Simulation summary

At the r²SCAN molecular dynamics level, one impact of a neutral 5 eV O atom on ML MoS2 (incident along the normal, aimed at a point 0.1 Å from the highest Mo atom, on a line that passes 1.77 Å from S at the top and 1.80 Å from S at the top, slab at 0 K) (remark: not checked against measurements; one trajectory, not a mean) shows a relaxed depth of the O that stays below the host's highest atom, negative above it of -1.4 Å and a number of original slab bonds still broken between the remaining atoms after relaxation of 0.00.